Calculated properties

According to DFT-HSE06, Sr2AgLiAs2 (P-4m2) has a formation energy referenced to the P4/nmm phases of LiSrAs and AgSrAs of -14.66 meV/atom.